Simulation summary

In₂AlGaS₂Se₂ (space group Pm, monoclinic) / r2SCANh (remark: doubtful: it includes the strain energy of another functional's geometry) / mixing energy relative to InGaSSe and InAlSSe in the Pm structure: 3.311 meV atom⁻¹